DFT results

| Crystal | Symmetry | System | Theory | Remark | Formation energy from the elements [eV/atom] | expt. |
|---|---|---|---|---|---|---|
| Ba4Ru3O10 | Cmce | - | PBEsol | doubtful | -2.02 | - |
| WInO4 | C2/m | - | revTPSS | doubtful: it includes the strain energy of another functional's geometry | -1.76 | - |
| RuSn8 | P-62m | - | LDA | doubtful: it includes the strain energy of another functional's geometry | -0.04 | - |
| Cs2SrSn2S4 | C2/m | - | rSCAN | doubtful: it includes the strain energy of another functional's geometry | -1.26 | - |
| Sc6AlN7 | R-3m | - | HSE06 | - | -1.95 | - |
| MgLaPdSi2 | I-4m2 | - | r2SCAN | - | -0.80 | - |
| SnPt2O6 | C2/m | sheet, 1 layer | SevenNet-l3i5+D3(BJ) (machine-learned potential) | - | -0.72 | - |
| Pd5Cu4 | I4/mmm | - | r2SCAN+SOC | doubtful: it includes the strain energy of another functional's geometry | -0.09 | - |
| AgCd2GaO4 | Aem2 | - | PBEsol | - | -1.09 | - |
| BaMgIn2Ga2 | P-3m1 | - | r2SCAN | - | -0.35 | - |
| MnCr2O8 | P-3 | atomically thin sheet, 1-layer-thick film | r2SCAN+rVV10 | - | -1.73 | - |
| MnPd2Ga | I4/mmm | - | r2SCAN | - | -0.60 | MnPd2Ga (L21, Fm-3m): formation enthalpy -218 kJ/mol |
| ordered Sc2Te0.75Se2.25 | C2 | - | PBEsol | - | -1.59 | - |
| TiMoSe4 | C2/m | atomically thin sheet, 1-layer-thick film | MS1 | doubtful: it includes the strain energy of another functional's geometry | -0.76 | - |
| In3Sn3GaBi | Pmm2 | - | PBEsol+D3 | doubtful: it includes the strain energy of another functional's geometry | 0.01 | - |
| Ti5RhCo4 | P4/mmm | - | PBEsol | - | -0.48 | - |